Relaxed structures from a DFT study of interstitial Be at the Frank partial of interstitial type in Si (Fd-3m)

They can include metastable forms and reference structures, such as a clean host or a free molecule. Learned potentials proposed many of the starting structures, and made any amorphous part.

The defect in the dipole's cell (BeSi624, charge +2), relaxed in r2SCAN:
625
Lattice="20.0514 -20.3168 -0.0005 20.2121 20.3168 -0.0013 0 0 15.3992" pbc="T T T"
Si 25.358 -12.4 0.025
Si 18.641 -9.763 0.018
Si 14.144 -9.119 0.001
Si 20.887 -9.027 0.041
Si 14.149 -6.74 0.042
Si 28.049 3.288 0.034
Si 25.571 6.81 0.032
Si 18.805 9.016 0.039
Si 25.584 9.2 -0.003
Si 21.052 9.77 0.015
Si 14.336 12.387 0.024
Si 25.369 -10.057 0.063
Si 27.659 -9.54 0.106
Si 27.65 -7.159 0.123
Si 20.903 -6.682 0.081
Si 29.926 -6.605 0.133
Si 23.178 -6.019 0.104
Si 16.381 -5.883 0.068
Si 23.203 -3.658 0.141
Si 16.39 -3.508 0.119
Si 11.802 -2.808 0.12
Si 18.667 -2.734 0.13
Si 21.053 2.75 0.126
Si 23.332 3.536 0.111
Si 16.462 3.599 0.14
Si 23.343 5.919 0.061
Si 16.505 5.974 0.101
Si 9.778 6.549 0.135
Si 18.784 6.665 0.078
Si 12.049 7.122 0.121
Si 12.043 9.502 0.105
Si 14.328 10.041 0.061
Si 29.933 -4.218 0.181
Si 25.475 -2.983 0.171
Si 18.718 -0.364 0.193
Si 20.994 0.378 0.194
Si 14.174 2.889 0.169
Si 9.761 4.151 0.18
Si 25.427 -0.599 0.301
Si 14.18 0.471 0.28
Be 29.014 1.383 0.306
Si 11.918 -0.296 0.427
Si 27.713 -0.301 0.567
Si 8.293 -1.337 1.469
Si 31.24 1.393 1.483
Si 6.005 -1.132 1.593
Si 33.568 1.171 1.579
Si 35.811 -1.935 1.738
Si 33.693 -1.096 1.673
Si 5.949 1.131 1.66
Si 3.837 1.96 1.738
Si 37.794 1.984 1.731
Si 22.073 18.352 1.73
Si 19.923 19.161 1.746
Si 19.73 -19.144 1.752
Si 17.556 -15.991 1.833
Si 6.38 -4.758 1.838
Si 8.5 -3.631 1.839
Si 31.187 3.738 1.813
Si 33.324 4.817 1.834
Si 22.123 16.011 1.832
Si 24.115 -16.057 1.873
Si 19.753 -15.202 1.854
Si 13.093 -13.17 1.864
Si 19.749 -12.872 1.898
Si 15.276 -12.214 1.888
Si 21.985 -12.15 1.922
Si 15.28 -9.857 1.926
Si 10.815 -9.546 1.889
Si 17.506 -9.011 1.948
Si 10.859 -7.172 1.889
Si 33.323 -4.749 1.904
Si 35.614 -4.243 1.869
Si 6.363 4.737 1.904
Si 28.85 7.264 1.881
Si 22.201 9.033 1.943
Si 28.888 9.634 1.895
Si 24.424 9.901 1.92
Si 17.706 12.149 1.919
Si 24.429 12.257 1.883
Si 19.94 12.882 1.895
Si 26.611 13.234 1.863
Si 19.929 15.214 1.852
Si 26.441 -13.254 1.95
Si 28.741 -10.455 2.035
Si 22.002 -9.817 1.964
Si 24.28 -9.203 1.992
Si 31.005 -7.529 2.048
Si 24.295 -6.845 2.028
Si 17.521 -6.65 1.991
Si 12.983 -6.018 1.971
Si 19.781 -5.883 2.011
Si 12.971 -3.586 2.037
Si 24.517 2.75 2.019
Si 19.898 3.527 2.046
Si 26.771 3.671 2
Si 19.927 5.891 2.005
Si 26.726 6.093 1.973
Si 22.189 6.67 1.983
Si 15.397 6.817 2.023
Si 8.699 7.482 2.046
Si 15.416 9.18 1.988
Si 17.691 9.812 1.96
Si 10.964 10.413 2.035
Si 13.255 13.239 1.95
Si 26.579 -6.243 2.057
Si 26.603 -3.845 2.094
Si 19.813 -3.519 2.053
Si 22.1 -2.797 2.07
Si 15.232 -2.733 2.052
Si 22.124 -0.414 2.129
Si 17.577 0.421 2.125
Si 17.608 2.796 2.068
Si 10.796 3.149 2.139
Si 13.079 3.79 2.085
Si 13.116 6.194 2.05
Si 28.913 -3.331 2.204
Si 15.31 -0.34 2.178
Si 24.389 0.344 2.183
Si 10.879 0.714 2.426
Si 28.813 -0.98 2.55
Si 8.823 -0.07 3.333
Si 30.822 0.05 3.34
Si 5.024 -1.919 3.541
Si 34.594 1.95 3.525
Si 32.513 -1.597 3.595
Si 2.867 -1.154 3.644
Si 36.759 1.176 3.632
Si 7.151 1.596 3.578
Si 20.746 -18.339 3.678
Si 36.819 -1.139 3.661
Si 2.834 1.16 3.664
Si 18.909 18.354 3.675
Si 20.826 -15.998 3.775
Si 23.046 -15.263 3.801
Si 16.469 -15.222 3.765
Si 16.433 -12.899 3.808
Si 23.075 -12.95 3.845
Si 18.645 -12.096 3.827
Si 11.96 -10.212 3.815
Si 9.709 -6.524 3.803
Si 5.176 -4.209 3.753
Si 9.727 -4.136 3.789
Si 32.245 -3.895 3.827
Si 7.444 3.881 3.825
Si 29.969 4.192 3.778
Si 34.51 4.244 3.751
Si 29.995 6.587 3.792
Si 32.129 7.741 3.793
Si 27.74 10.279 3.818
Si 21.051 12.111 3.823
Si 27.784 12.64 3.797
Si 23.261 12.927 3.804
Si 16.615 12.952 3.84
Si 23.219 15.249 3.764
Si 16.635 15.269 3.795
Si 18.852 16.011 3.771
Si 25.358 -12.402 3.877
Si 25.37 -10.06 3.915
Si 18.649 -9.755 3.87
Si 14.121 -9.153 3.853
Si 20.897 -9.012 3.892
Si 14.137 -6.763 3.893
Si 20.92 -6.661 3.932
Si 16.371 -5.895 3.919
Si 27.914 2.82 3.926
Si 23.348 3.527 3.945
Si 23.345 5.913 3.908
Si 18.784 6.664 3.927
Si 25.568 6.821 3.888
Si 18.805 9.016 3.888
Si 25.581 9.208 3.853
Si 21.052 9.77 3.864
Si 14.328 10.041 3.912
Si 14.337 12.386 3.876
Si 27.659 -9.543 3.959
Si 27.655 -7.164 3.979
Si 29.937 -6.64 4.011
Si 23.2 -5.981 3.954
Si 23.24 -3.604 3.993
Si 16.384 -3.516 3.97
Si 25.528 -2.906 4.022
Si 11.802 -2.808 3.971
Si 18.662 -2.739 3.981
Si 18.714 -0.366 4.044
Si 20.989 0.375 4.044
Si 21.06 2.749 3.969
Si 14.174 2.888 4.019
Si 16.462 3.599 3.99
Si 9.762 4.152 4.03
Si 16.505 5.974 3.95
Si 9.779 6.549 3.985
Si 12.049 7.122 3.972
Si 12.043 9.502 3.958
Si 29.952 -4.269 4.081
Si 25.517 -0.482 4.13
Si 14.18 0.471 4.13
Si 11.917 -0.296 4.277
Si 27.785 0.258 4.281
Si 8.291 -1.336 5.32
Si 31.36 1.349 5.324
Si 6.003 -1.131 5.443
Si 33.649 1.151 5.446
Si 33.722 -1.114 5.513
Si 5.948 1.132 5.509
Si 19.718 -19.143 5.594
Si 35.83 -1.952 5.59
Si 3.836 1.959 5.588
Si 37.778 1.983 5.57
Si 22.07 18.355 5.578
Si 19.919 19.162 5.596
Si 24.115 -16.058 5.723
Si 17.557 -15.992 5.684
Si 19.754 -15.201 5.704
Si 13.083 -13.195 5.714
Si 19.753 -12.87 5.748
Si 15.266 -12.224 5.736
Si 10.81 -9.561 5.738
Si 10.858 -7.182 5.737
Si 6.377 -4.755 5.69
Si 35.625 -4.255 5.722
Si 8.498 -3.629 5.69
Si 31.188 3.656 5.677
Si 33.304 4.793 5.683
Si 28.841 7.227 5.728
Si 28.889 9.609 5.736
Si 24.426 12.259 5.736
Si 19.939 12.882 5.743
Si 26.607 13.238 5.715
Si 19.929 15.214 5.7
Si 22.121 16.015 5.68
Si 26.442 -13.256 5.801
Si 21.988 -12.145 5.772
Si 15.275 -9.866 5.775
Si 22.009 -9.81 5.814
Si 24.286 -9.189 5.84
Si 17.503 -9.014 5.797
Si 17.52 -6.653 5.839
Si 12.98 -6.025 5.821
Si 33.33 -4.744 5.753
Si 6.363 4.736 5.754
Si 26.728 6.05 5.803
Si 22.189 6.665 5.83
Si 22.2 9.03 5.792
Si 15.416 9.179 5.838
Si 17.691 9.813 5.809
Si 24.421 9.903 5.773
Si 17.706 12.149 5.768
Si 13.257 13.243 5.802
Si 28.743 -10.456 5.887
Si 31.012 -7.542 5.916
Si 24.306 -6.827 5.875
Si 26.589 -6.216 5.902
Si 19.782 -5.882 5.86
Si 26.621 -3.809 5.938
Si 12.969 -3.59 5.886
Si 19.814 -3.519 5.901
Si 22.102 -2.792 5.92
Si 15.23 -2.735 5.902
Si 24.484 2.745 5.888
Si 17.61 2.795 5.916
Si 19.901 3.526 5.893
Si 26.745 3.6 5.854
Si 13.08 3.789 5.935
Si 19.927 5.89 5.854
Si 13.117 6.192 5.899
Si 15.397 6.816 5.873
Si 8.699 7.481 5.896
Si 10.967 10.404 5.896
Si 28.902 -3.181 5.996
Si 22.13 -0.414 5.975
Si 15.308 -0.342 6.028
Si 24.396 0.347 6.027
Si 17.575 0.42 5.976
Si 10.797 3.148 5.989
Si 28.809 -0.737 6.291
Si 10.879 0.714 6.276
Si 8.821 -0.068 7.183
Si 30.85 0.079 7.195
Si 5.02 -1.914 7.39
Si 32.523 -1.586 7.434
Si 7.148 1.595 7.429
Si 34.632 1.942 7.393
Si 20.737 -18.339 7.525
Si 2.861 -1.153 7.495
Si 36.826 -1.142 7.513
Si 2.826 1.16 7.512
Si 36.787 1.173 7.495
Si 18.913 18.352 7.529
Si 20.828 -15.998 7.623
Si 23.047 -15.261 7.65
Si 16.464 -15.224 7.613
Si 9.708 -6.53 7.65
Si 5.171 -4.203 7.602
Si 9.726 -4.14 7.637
Si 29.965 4.177 7.625
Si 34.507 4.236 7.597
Si 29.99 6.572 7.643
Si 32.123 7.733 7.64
Si 27.784 12.629 7.641
Si 16.642 15.263 7.648
Si 23.215 15.255 7.611
Si 18.857 16.009 7.623
Si 16.431 -12.901 7.655
Si 23.078 -12.947 7.693
Si 25.36 -12.396 7.725
Si 18.644 -12.095 7.675
Si 11.958 -10.219 7.663
Si 18.65 -9.755 7.718
Si 14.119 -9.157 7.701
Si 20.898 -9.009 7.741
Si 14.137 -6.766 7.741
Si 32.248 -3.879 7.671
Si 7.443 3.88 7.675
Si 25.573 6.789 7.729
Si 18.803 9.016 7.737
Si 25.584 9.187 7.694
Si 21.05 9.768 7.713
Si 27.74 10.263 7.659
Si 21.049 12.111 7.672
Si 14.34 12.386 7.725
Si 16.619 12.948 7.692
Si 23.255 12.936 7.651
Si 25.374 -10.053 7.762
Si 27.662 -9.532 7.806
Si 27.656 -7.148 7.823
Si 20.923 -6.658 7.781
Si 29.925 -6.576 7.838
Si 23.203 -5.975 7.802
Si 16.371 -5.896 7.767
Si 23.245 -3.598 7.842
Si 16.385 -3.517 7.819
Si 11.801 -2.81 7.82
Si 18.663 -2.739 7.83
Si 21.05 2.748 7.825
Si 27.9 2.829 7.804
Si 23.329 3.529 7.81
Si 16.465 3.598 7.84
Si 23.339 5.911 7.76
Si 16.505 5.973 7.8
Si 9.779 6.547 7.835
Si 18.784 6.664 7.776
Si 12.051 7.114 7.824
Si 12.047 9.491 7.81
Si 14.329 10.04 7.762
Si 29.936 -4.173 7.888
Si 25.532 -2.893 7.871
Si 18.716 -0.367 7.892
Si 20.992 0.375 7.893
Si 14.176 2.888 7.869
Si 9.761 4.15 7.88
Si 25.519 -0.469 7.982
Si 14.18 0.47 7.98
Si 11.917 -0.297 8.127
Si 27.777 0.299 8.138
Si 8.29 -1.335 9.167
Si 31.368 1.363 9.178
Si 6.003 -1.131 9.293
Si 33.654 1.153 9.301
Si 35.826 -1.95 9.44
Si 33.717 -1.112 9.366
Si 5.943 1.131 9.36
Si 3.829 1.96 9.437
Si 37.794 1.983 9.431
Si 22.07 18.354 9.433
Si 19.729 -19.144 9.452
Si 17.561 -15.991 9.53
Si 6.376 -4.753 9.534
Si 8.498 -3.628 9.536
Si 31.19 3.667 9.529
Si 33.308 4.796 9.53
Si 22.123 16.013 9.534
Si 19.919 19.161 9.451
Si 24.114 -16.058 9.572
Si 19.756 -15.2 9.552
Si 26.441 -13.255 9.649
Si 13.085 -13.193 9.56
Si 19.755 -12.869 9.595
Si 15.268 -12.222 9.583
Si 21.99 -12.143 9.619
Si 15.276 -9.865 9.622
Si 10.81 -9.56 9.585
Si 17.504 -9.013 9.645
Si 10.858 -7.181 9.584
Si 33.329 -4.741 9.598
Si 35.624 -4.254 9.568
Si 6.363 4.736 9.603
Si 28.842 7.228 9.577
Si 22.198 9.031 9.64
Si 28.889 9.61 9.583
Si 24.417 9.91 9.606
Si 17.707 12.147 9.621
Si 24.424 12.264 9.574
Si 19.94 12.881 9.595
Si 13.256 13.246 9.647
Si 26.606 13.24 9.556
Si 19.93 15.213 9.553
Si 28.742 -10.454 9.732
Si 22.01 -9.809 9.662
Si 24.287 -9.187 9.688
Si 31.006 -7.527 9.735
Si 24.307 -6.824 9.724
Si 17.521 -6.652 9.688
Si 26.59 -6.212 9.749
Si 12.98 -6.025 9.668
Si 19.783 -5.881 9.708
Si 12.97 -3.59 9.735
Si 24.481 2.747 9.747
Si 19.9 3.526 9.749
Si 26.739 3.611 9.723
Si 19.926 5.89 9.705
Si 26.725 6.059 9.662
Si 22.187 6.667 9.682
Si 15.398 6.816 9.723
Si 8.699 7.482 9.744
Si 15.417 9.179 9.688
Si 17.692 9.811 9.661
Si 10.965 10.413 9.729
Si 26.623 -3.804 9.786
Si 19.815 -3.518 9.751
Si 28.903 -3.164 9.846
Si 22.103 -2.791 9.77
Si 15.231 -2.735 9.75
Si 22.129 -0.413 9.826
Si 17.578 0.42 9.825
Si 17.61 2.795 9.769
Si 10.797 3.148 9.838
Si 13.08 3.788 9.785
Si 13.117 6.19 9.751
Si 15.31 -0.341 9.877
Si 24.394 0.349 9.88
Si 10.878 0.714 10.125
Si 28.799 -0.716 10.153
Si 8.821 -0.07 11.031
Si 30.843 0.1 11.048
Si 5.024 -1.919 11.241
Si 34.631 1.949 11.246
Si 32.504 -1.583 11.282
Si 2.866 -1.154 11.346
Si 36.784 1.174 11.349
Si 7.148 1.595 11.276
Si 20.74 -18.339 11.383
Si 36.815 -1.142 11.367
Si 2.829 1.16 11.367
Si 34.517 4.246 11.442
Si 18.905 18.352 11.383
Si 20.826 -15.998 11.473
Si 23.046 -15.262 11.499
Si 16.473 -15.219 11.458
Si 16.438 -12.897 11.501
Si 23.075 -12.949 11.542
Si 18.649 -12.094 11.522
Si 11.96 -10.211 11.511
Si 14.121 -9.153 11.549
Si 7.571 -7.673 11.485
Si 9.709 -6.522 11.495
Si 5.176 -4.208 11.453
Si 9.727 -4.135 11.484
Si 32.247 -3.882 11.517
Si 7.443 3.881 11.524
Si 29.971 4.192 11.475
Si 29.995 6.588 11.494
Si 32.129 7.742 11.485
Si 25.576 9.221 11.53
Si 27.738 10.284 11.498
Si 21.052 12.111 11.523
Si 23.262 12.927 11.502
Si 16.616 12.95 11.542
Si 23.219 15.248 11.463
Si 16.637 15.266 11.497
Si 18.854 16.009 11.473
Si 25.359 -12.4 11.573
Si 25.37 -10.057 11.61
Si 18.651 -9.754 11.566
Si 20.899 -9.01 11.589
Si 14.137 -6.762 11.59
Si 20.922 -6.66 11.629
Si 16.372 -5.894 11.616
Si 23.341 5.918 11.612
Si 18.784 6.665 11.628
Si 25.558 6.84 11.561
Si 18.805 9.016 11.589
Si 21.052 9.77 11.564
Si 14.328 10.042 11.61
Si 14.336 12.387 11.573
Si 27.66 -9.539 11.653
Si 27.652 -7.157 11.668
Si 29.929 -6.61 11.668
Si 23.201 -5.979 11.651
Si 29.943 -4.227 11.703
Si 23.242 -3.603 11.692
Si 16.385 -3.515 11.668
Si 25.529 -2.902 11.721
Si 11.802 -2.807 11.669
Si 18.663 -2.738 11.679
Si 18.718 -0.366 11.744
Si 20.996 0.375 11.746
Si 21.058 2.75 11.681
Si 27.903 2.842 11.668
Si 14.175 2.888 11.719
Si 23.342 3.531 11.673
Si 16.463 3.599 11.69
Si 9.761 4.151 11.729
Si 16.505 5.973 11.651
Si 9.778 6.549 11.684
Si 12.049 7.122 11.671
Si 12.043 9.503 11.653
Si 25.51 -0.479 11.834
Si 14.181 0.47 11.829
Si 11.917 -0.296 11.975
Si 27.76 0.284 12.017
Si 8.292 -1.337 13.018
Si 31.354 1.399 13.033
Si 6.005 -1.132 13.143
Si 33.642 1.165 13.149
Si 33.693 -1.102 13.214
Si 5.948 1.131 13.21
Si 19.721 -19.144 13.307
Si 35.806 -1.944 13.295
Si 3.837 1.96 13.288
Si 37.782 1.983 13.288
Si 22.072 18.353 13.281
Si 19.921 19.161 13.299
Si 24.114 -16.056 13.422
Si 17.557 -15.991 13.381
Si 19.754 -15.202 13.403
Si 13.099 -13.172 13.405
Si 19.75 -12.871 13.446
Si 15.279 -12.213 13.428
Si 10.813 -9.543 13.432
Si 10.858 -7.17 13.431
Si 6.38 -4.758 13.387
Si 33.324 -4.744 13.445
Si 35.618 -4.251 13.418
Si 8.5 -3.631 13.387
Si 31.203 3.721 13.385
Si 33.326 4.816 13.371
Si 28.846 7.274 13.417
Si 28.884 9.641 13.422
Si 24.429 12.257 13.432
Si 19.94 12.882 13.445
Si 26.611 13.234 13.41
Si 19.929 15.213 13.402
Si 22.123 16.011 13.382
Si 26.441 -13.254 13.499
Si 21.987 -12.148 13.47
Si 15.281 -9.856 13.471
Si 22.005 -9.814 13.512
Si 24.283 -9.198 13.537
Si 17.508 -9.01 13.493
Si 17.522 -6.649 13.537
Si 12.983 -6.018 13.518
Si 26.742 3.724 13.531
Si 6.363 4.737 13.453
Si 26.712 6.126 13.479
Si 22.188 6.671 13.533
Si 22.201 9.033 13.492
Si 15.416 9.18 13.537
Si 17.691 9.813 13.511
Si 24.424 9.901 13.466
Si 17.706 12.15 13.47
Si 13.254 13.243 13.497
Si 28.74 -10.454 13.583
Si 31.003 -7.525 13.589
Si 24.299 -6.838 13.572
Si 26.584 -6.232 13.597
Si 19.782 -5.882 13.557
Si 26.615 -3.829 13.632
Si 12.971 -3.586 13.584
Si 19.814 -3.517 13.599
Si 28.922 -3.264 13.648
Si 22.101 -2.796 13.62
Si 15.232 -2.733 13.6
Si 17.608 2.796 13.617
Si 24.512 2.758 13.61
Si 19.897 3.527 13.598
Si 13.079 3.79 13.634
Si 19.927 5.891 13.555
Si 13.116 6.194 13.599
Si 15.397 6.817 13.572
Si 8.699 7.482 13.594
Si 10.963 10.416 13.582
Si 22.137 -0.413 13.68
Si 15.31 -0.34 13.727
Si 24.408 0.344 13.739
Si 17.578 0.421 13.675
Si 10.796 3.148 13.688
Si 28.771 -0.877 13.984
Si 10.879 0.714 13.975
Si 30.815 0.034 14.824
Si 8.823 -0.071 14.882
Si 5.026 -1.919 15.09
Si 32.512 -1.605 15.149
Si 7.151 1.595 15.127
Si 34.609 1.954 15.099
Si 20.746 -18.339 15.229
Si 2.868 -1.155 15.194
Si 36.818 -1.14 15.212
Si 2.834 1.159 15.214
Si 36.767 1.175 15.207
Si 18.907 18.353 15.229
Si 20.826 -15.997 15.324
Si 23.046 -15.262 15.35
Si 16.468 -15.221 15.312
Si 9.71 -6.527 15.35
Si 5.176 -4.209 15.303
Si 9.729 -4.138 15.336
Si 34.509 4.25 15.295
Si 30.067 4.468 15.31
Si 30.073 6.777 15.338
Si 32.193 7.836 15.335
Si 27.786 12.635 15.341
Si 23.22 15.249 15.313
Si 16.633 15.271 15.349
Si 18.852 16.01 15.322
Si 16.429 -12.9 15.355
Si 23.075 -12.948 15.393
Si 18.641 -12.101 15.375
Si 11.99 -10.146 15.361
Si 32.241 -3.902 15.373
Si 7.443 3.881 15.375
Si 27.743 10.271 15.36
Si 21.052 12.112 15.373
Si 23.262 12.928 15.353
Si 16.615 12.953 15.393
